- Sc2RhZn (space group Fm-3m): rMS-RPBEl (remark: doubtful: it includes the strain energy of another functional's geometry) heat of formation -0.67 eV per atom
- Zr3CP (space group Cmcm): r²SCAN-L (remark: doubtful: it includes the strain energy of another functional's geometry) heat of formation -1.13 eV per atom
- MgHgS2 (space group R-3m): r2SCAN meta-GGA heat of formation -0.88 eV per atom
- Nb2IrRh (space group P4/mmm): HSE06 hybrid DFT heat of formation -0.61 eV per atom
- Al6AsN5 (space group P31m): r2SCAN meta-GGA heat of formation -1.33 eV per atom
- Cs5AuAs2 (space group R-3m): DFT-LDA (remark: doubtful: it includes the strain energy of another functional's geometry) heat of formation -0.46 eV per atom
- V2MoAl (space group Ama2): DFT-LDA (remark: doubtful: it includes the strain energy of another functional's geometry) heat of formation -0.18 eV per atom
- CsVCl6 (space group F-43m): BEEF-vdW (remark: doubtful: it includes the strain energy of another functional's geometry) heat of formation -1.39 eV per atom